tetragonal Al1 La2 O6 Ru1 [P4/mmm], at a pressure of 3 GPa by RPBE → near-Fermi-level density of states (DOS, window half-width ≈ 0.2 eV) 0.352 states/eV per atom
hexagonal Co1 Se1 [P6<sub>3</sub>/mmc], uniaxially strained by +1.5% along [0001], zero transverse strain by DFT-PBEsol → near-Fermi-level density of states (DOS, window half-width ≈ 0.2 eV) 0.954 states/eV per atom, strain-induced change in total energy 2.355 meV/atom, applied uniaxial stress (σ > 0 for tension) 3.684 GPa
MoAl3 [P4/mmm] by DFT (LDA) → near-Fermi-level density of states (DOS, window half-width ≈ 0.2 eV) 0.567 states/eV per atom, average band velocity magnitude at E<sub>F</sub> 5.447 10⁵ m/s
trigonal Au7 Ge1 Si1 [P3m1] by PW91 → near-Fermi-level density of states (DOS, window half-width ≈ 0.2 eV) 0.312 states/eV per atom
orthorhombic Ag3 W4 [Fmm2] by DFT-PBE → near-Fermi-level density of states (DOS, window half-width ≈ 0.2 eV) 0.606 states/eV per atom
tetragonal Nb1 Ru3 Ta2 [P4/mmm] by BLYP → near-Fermi-level density of states (DOS, window half-width ≈ 0.2 eV) 0.827 states/eV per atom
tetragonal Co2 Fe1 Ni4 Pt1 [P4mm] by DFT-PBE → near-Fermi-level density of states (DOS, window half-width ≈ 0.2 eV) 0.981 states/eV per atom, spin polarization near E<sub>F</sub> -62.39 %, highest spin moment of any atom 2.788 μ_B
orthorhombic Pd1 Pt2 [Immm], at the lattice parameters of PdNi<sub>2</sub> by DFT-PBEsol → near-Fermi-level density of states (DOS, window half-width ≈ 0.2 eV) 1.280 states/eV per atom, average band velocity magnitude at E<sub>F</sub> 4.502 10⁵ m/s